{"compound": "V3Fe3H", "space_group": "P4/mmm", "method": "r2SCAN", "rms electron velocity at the Fermi level [10⁵ m/s]": 3.72, "squared plasma energy (ħω_p)² of the majority spin channel less that of the minority channel [eV²]": -0.7}